Simulation summary

With PET-MAD-S 1.6 (machine-learned potential), we obtain for Cd2Mg2S3Se (Amm2) an arithmetic mean of the Voigt and Reuss shear moduli of 18.01 GPa, a Young's modulus E in the Hill approximation of 48.81 GPa, a ν_H of 0.355, a polycrystalline longitudinal sound velocity of 4.622 km/s, a polycrystalline transverse sound velocity of 2.189 km/s and a Θ_D (elastic) of 251.5 K.